Computed values

When a tantalum atom occupying a silicon site in a-N18.18O45.45Si36.36 (mean value for the sites sampled) is calculated with hybrid DFT (HSE06) (remark: this method failed its lab check in oxides; a learned potential made the glass; HSE06 spreads holes too much in silica), the effective correlation energy U (charge 0) is 0.86 eV. We ran r2SCAN+rVV10 on amorphous Si68Al32 oxynitride with 68% N (remark: a learned potential made the glass) and found that its harmonic heat capacity (500 K) is 0.973 J/(g K) and its harmonic heat capacity (600 K) is 1.04 J/(g K).